First-principles data

Nb4Rh (R-3m)
functional: DFT (PBEsol)
atomic volume: 16.6 A^3/atom

Ga$_2$Fr$_2$P$_2$O (C2/m, monoclinic), at the lattice parameters of Fr$_2$Ga$_2$As$_2$O
functional: PET-MAD-S 1.6 (machine-learned potential)
remark: without LO-TO splitting
highest-frequency Γ mode without LO–TO splitting: 576 1/cm

Rh$_2$Cr (C2/m, monoclinic)
functional: DFT (PBEsol)
lattice parameter a: 4.519 Å
unit-cell edge length b: 8.001 Å
length of lattice vector c: 2.629 Å
mass per unit volume: 11.07 g cm⁻³
average nearest-neighbor distance: 2.599 Å
conventional unit cell angle β: 125.6 degrees

Sn$_6$STe$_5$ (P$\bar{3}$m1, trigonal), P = 2 GPa
functional: SG4
remark: without LO-TO splitting
highest-frequency Γ mode without LO–TO splitting: 194 1/cm